First-principles data

* Rh thermal ALD on Rh(111) with RhH(CO)4 as the precursor and H2O as the co-reactant, doses: 10 Pa for 2 s then 100 Pa for 10 s, with 5 s purges: a mean-field microkinetic model on r2SCAN+rVV10//rev-vdW-DF2 (worse than guessing on published processes) (remark: this model missed its lab check; the model has no sink for the precursor's carbon, so any that stays limits growth; the slab's lower magnetic state isn't used; near this end, growth that counts as self-limited may still rise with the dose) ALD window lower temperature limit, 50–400 °C scan 100 °C
* thermal ALD of Mo on Mo(110) from MoCp(CO)2(NO), then O3, then H2, doses: 10 Pa for 2 s then 100 Pa for 10 s then 100 Pa for 10 s, with 5 s purges: a mean-field microkinetic model on optB88-vdW//rev-vdW-DF2 (worse than guessing on published processes) (remark: this model missed its lab check; the model has no sink for the precursor's carbon, so any that stays limits growth; saturation is unsure, as dense layers rebuild the surface) ALD window lower temperature limit, 50–400 °C scan 325 °C
* thermal atomic layer deposition of iridium on Ir(211) using CpIr(CO)2 followed by O2 and then H2, doses: 10 Pa for 2 s then 100 Pa for 10 s then 100 Pa for 10 s, with 5 s purges: a mean-field microkinetic model on r2SCAN+rVV10//rev-vdW-DF2 (worse than guessing on published processes) (remark: this model missed its lab check; every site acts as a step edge in the model; the precursor already loosens a ligand as it lands; the model has no sink for the precursor's carbon, so any that stays limits growth) ALD window lower temperature limit, 50–400 °C scan 275 °C
* thermal ALD of Ru on Ru(0001) from Ru(C6H6)(tmm), then O3, then H2, doses: 10 Pa for 2 s then 100 Pa for 10 s then 100 Pa for 10 s, with 5 s purges, tmm: trimethylenemethane: a mean-field microkinetic model on rev-vdW-DF2 (worse than guessing on published processes) (remark: this model missed its lab check; the model has no sink for the precursor's carbon, so any that stays limits growth; rests on which adsorbates are assumed to crowd each other; the precursor may go on decomposing, so the real window may end far lower; the film may be impure) ALD window lower temperature limit, 50–400 °C scan 175 °C